Simulation summary

TiCo$_3$Al$_2$ (space group P$\bar{3}$m1, #164) by DFT (r2SCAN) => heat of formation -0.55 eV per atom